When a Zn atom (bonded to 4 O; 2.97 Å from the defect) at an O vacancy holding two H (charge 0; as two H on metals; the missing O was bonded to 2 In and 2 Zn; nearest metals In at 2.0 Å, Zn at 2.1 Å, Zn at 2.2 Å, In at 2.9 Å and Ga at 3.1 Å) in amorphous mixed oxide of indium, gallium and zinc in the atomic proportions 1:1:4 is calculated with LAK on r2SCAN geometries (remark: such values missed their lab check; a learned potential made the glass), the C_Q(⁶⁷Zn) is 19.4 MHz.

When a Zn atom (bonded to 4 O; 3.51 Å from the defect) at interstitial H (charge +1; as a hydroxyl; nearest metals Zn at 2.3 Å, Zn at 2.5 Å, Zn at 2.5 Å, In at 2.6 Å and Zn at 2.7 Å) in amorphous indium zinc oxide with an atomic In:Zn ratio of 1:2 is calculated with HSE06 on r2SCAN geometries (remark: such values missed their lab check; a learned potential made the glass), the C_Q(⁶⁷Zn) is 17.6 MHz.

We ran r2SCAN with semicore states on a Zn atom (bonded to 4 O at 1.91 to 1.97 Å) in amorphous Ga-Zn oxide (Ga:Zn = 2:1) (defect-free, quenched sample 3) (remark: such values missed their lab check; a learned potential made the glass) and found that its C_Q(⁶⁷Zn) is 18.6 MHz.

We ran HSE06 on r2SCAN geometries on a Zn atom (bonded to 3 O; to 4 O without the defect; 2.74 Å from the defect) at an O vacancy with one H 2.7 Å away (charge -1; as H on metal; the missing O was bonded to 4 Zn; the metals nearest to the vacant site are Zn at 1.6 Å, Zn at 1.7 Å, Zn at 1.7 Å, Zn at 2.8 Å and Zn at 3.1 Å) in amorphous indium zinc oxide with an atomic In:Zn ratio of 1:5 (remark: such values missed their lab check; a learned potential made the glass; metals trap two of the electrons, and in HSE06 such forms are almost never as stable as charge +1) and found that its C_Q(⁶⁷Zn) is 54.2 MHz.

We ran HSE06 on r2SCAN geometries on a Zn atom (bonded to 4 O; 3.46 Å from the defect) at an O vacancy holding one H (charge -1; as H on metal; the missing O was bonded to 2 Ga and 1 Zn; nearest metals Ga at 1.4 Å, Ga at 1.6 Å, Zn at 1.7 Å, Zn at 3.2 Å and Zn at 3.3 Å) in amorphous gallium zinc oxide with an atomic Ga:Zn ratio of 1:5 (remark: such values missed their lab check; a learned potential made the glass; it may ionize in a larger cell; metals trap two of the electrons, and in HSE06 such forms are almost never as stable as charge +1) and found that its C_Q(⁶⁷Zn) is 19.4 MHz.

We ran LAK on r2SCAN geometries on a Zn atom (bonded to 4 O; to 5 O without the defect; 3.65 Å from the defect) at interstitial H (charge -1; as a hydroxyl; nearest metals Zn at 2.5 Å, Zn at 2.6 Å, In at 2.7 Å, In at 2.8 Å and In at 3.1 Å) in amorphous mixed oxide of indium, gallium and zinc in the atomic proportions 1:3:6 (remark: such values missed their lab check; a learned potential made the glass; metals trap two of the electrons, and in HSE06 such forms are almost never as stable as charge +1) and found that its C_Q(⁶⁷Zn) is 26.0 MHz.

When a Zn atom (bonded to 4 O at 1.89 to 2.08 Å) (the higher in coupling of 2 such) in amorphous In-Zn oxide (In:Zn = 1:3) (defect-free, quenched sample 6) is calculated with r2SCAN with semicore states (remark: such values missed their lab check; a learned potential made the glass; the sign means little, as η is near 1), the C_Q(⁶⁷Zn) is -18.8 MHz.

We ran HSE06 on r2SCAN geometries on a Zn atom (bonded to 3 O; to 4 O without the defect; 2.69 Å from the defect) at an O vacancy (charge 0; the missing O was bonded to 2 In and 2 Zn; nearest metals In at 1.7 Å, Zn at 1.7 Å, In at 2.4 Å, Zn at 2.7 Å and Zn at 3.1 Å) in amorphous In-Ga-Zn oxide (In:Ga:Zn = 5:1:6) (remark: such values missed their lab check; a learned potential made the glass) and found that its C_Q(⁶⁷Zn) is 46.8 MHz.

We ran LAK on r2SCAN geometries on a Zn atom (bonded to 5 O at 1.89 to 2.48 Å) in amorphous mixed oxide of indium, gallium and zinc in the atomic proportions 3:2:1 (pristine structure from quench run 8) (remark: such values missed their lab check; a learned potential made the glass) and found that its C_Q(⁶⁷Zn) is -33.6 MHz.

When a Zn atom (bonded to 4 O; 3.20 Å from the defect) at an O vacancy (charge 0; the missing O was bonded to 3 In; nearest metals In at 2.0 Å, In at 2.3 Å, In at 2.6 Å, Zn at 3.2 Å and Zn at 3.3 Å) in amorphous indium zinc oxide with an atomic In:Zn ratio of 1:1 is calculated with LAK on r2SCAN geometries (remark: such values missed their lab check; a learned potential made the glass; it may ionize in a larger cell), the C_Q(⁶⁷Zn) is 22.5 MHz.

When a Zn atom (bonded to 4 O at 1.91 to 2.06 Å) (the higher in coupling of 2 such) in amorphous mixed oxide of indium, gallium and zinc in the atomic proportions 1:1:2 (pristine structure from quench run 7) is calculated with LAK on r2SCAN geometries (remark: such values missed their lab check; a learned potential made the glass), the C_Q(⁶⁷Zn) is 31.7 MHz.

When a Zn atom (bonded to 5 O at 2.00 to 2.37 Å) in amorphous mixed oxide of indium, gallium and zinc in the atomic proportions 2:1:3 (pristine structure from quench run 7) is calculated with r2SCAN with semicore states (remark: such values missed their lab check; a learned potential made the glass), the C_Q(⁶⁷Zn) is -16.8 MHz.

We ran DFT-r2SCAN on a Zn atom (bonded to 4 O; 3.07 Å from the defect) at interstitial H (charge +1; as a hydroxyl; nearest metals Ga at 2.7 Å, Ga at 2.7 Å, In at 2.8 Å, In at 2.8 Å and In at 3.0 Å) in amorphous mixed oxide of indium, gallium and zinc in the atomic proportions 4:1:1 (remark: such values missed their lab check; a learned potential made the glass) and found that its C_Q(⁶⁷Zn) is 24.0 MHz and its EFG asymmetry parameter η is 0.76.

When a Zn atom (bonded to 4 O; 3.93 Å from the defect) at an O vacancy holding one H (charge +1; as H on metal; the missing O was bonded to 1 Ga and 2 Zn; nearest metals Ga at 1.7 Å, Zn at 1.9 Å, Zn at 3.3 Å, Zn at 3.3 Å and Ga at 3.3 Å) in amorphous gallium zinc oxide with an atomic Ga:Zn ratio of 1:2 is calculated with HSE06 on r2SCAN geometries (remark: such values missed their lab check; a learned potential made the glass), the C_Q(⁶⁷Zn) is 20.0 MHz.

When a Zn atom (bonded to 4 O; 3.98 Å from the defect) (the lower in coupling of 2 such) at an O vacancy holding one H (charge -1; as H on metal; the missing O was bonded to 1 Ga and 2 Zn; nearest metals Zn at 1.2 Å, Zn at 1.8 Å, Ga at 1.9 Å, Zn at 3.3 Å and Ga at 3.8 Å) in low-density a-InGaZnO<sub>4</sub> (ρ = 5.53 g/cm³) is calculated with DFT-r2SCAN (remark: such values missed their lab check; a learned potential made the glass; it may ionize in a larger cell; metals trap two of the electrons, and in HSE06 such forms are almost never as stable as charge +1), the C_Q(⁶⁷Zn) is -21.2 MHz and the EFG asymmetry parameter η is 0.13.

When a Zn atom (bonded to 3 O; to 4 O without the defect; 1.59 Å from the defect) (the lower in coupling of 2 such) at an O vacancy (charge 0; the missing O was bonded to 1 In and 2 Zn; nearest metals Zn at 1.6 Å, Zn at 1.6 Å, In at 1.8 Å, In at 3.1 Å and In at 3.6 Å) in amorphous In-Zn oxide (In:Zn = 5:1) is calculated with LAK on r2SCAN geometries (remark: such values missed their lab check; a learned potential made the glass), the C_Q(⁶⁷Zn) is -15.7 MHz.